- calcium molybdenum oxide Ca$_{3}$Mo$_{2}$O$_{7}$ (space group No. 9), temperature: 300, mass of: Ca, mass: 87.6: Boltzmann equation in r2SCAN+U, with Ca's mass set to 87.6 mean width of the phonons, as a share of their frequency, at 300 K by the Boltzmann equation in r2SCAN+U, with one element's mass changed 2.23 %, share of the lattice thermal conductivity that is tunnelling between modes at 300 K by the Boltzmann equation in r2SCAN+U, with one element's mass changed 11.74 %, share of the heat-carrying phonons' scattering that is by four-phonon collisions at 300 K by the Boltzmann equation in r2SCAN+U, with one element's mass changed 5.0 %, free path beyond which half of the heat is carried at 300 K by the Boltzmann equation in r2SCAN+U, with one element's mass changed 61.4 nm
- cobalt platinum oxide CoPt$_{3}$O$_{6}$ (space group No. 65), temperature: 300, mass of: Co, mass: 118.0: Boltzmann equation in r2SCAN+U, with Co's mass set to 118 mean width of the phonons, as a share of their frequency, at 300 K by the Boltzmann equation in r2SCAN+U, with one element's mass changed 0.78 %, share of the lattice thermal conductivity that is tunnelling between modes at 300 K by the Boltzmann equation in r2SCAN+U, with one element's mass changed 0.71 %, share of the heat-carrying phonons' scattering that is by four-phonon collisions at 300 K by the Boltzmann equation in r2SCAN+U, with one element's mass changed 7.7 %, free path beyond which half of the heat is carried at 300 K by the Boltzmann equation in r2SCAN+U, with one element's mass changed 73.4 nm